Simulation summary

zirconium gallium antimonide Zr5GaSb2 (I4/mcm), 121Sb Mössbauer spectrum by r²SCAN -> isomer shift (IS) at the Sb site relative to InSb 2.22 mm/s, Sb quadrupole coupling constant -5.40 mm/s, EFG V_zz (Sb) 12.3 ×10²¹ V/m², EFG asymmetry parameter η at the Sb site 0.88
erbium antimonide Er4Sb3 (I-43d), 121Sb Mössbauer spectrum by r²SCAN+rVV10 -> isomer shift (IS) at the Sb site relative to InSb 1.78 mm/s, Sb quadrupole coupling constant -3.49 mm/s, EFG V_zz (Sb) 7.95 ×10²¹ V/m², EFG asymmetry parameter η at the Sb site 0.00